Within DD-PBE0, interstitial H in amorphous In-Ga-Zn-O with an In:Ga:Zn atomic ratio of 3:1:1 (site average) (remark: a learned potential made the glass; not checked against measurements) is found to have a minimum one-hop energy barrier, proton to another O atom, q = +1 of 0.63 eV.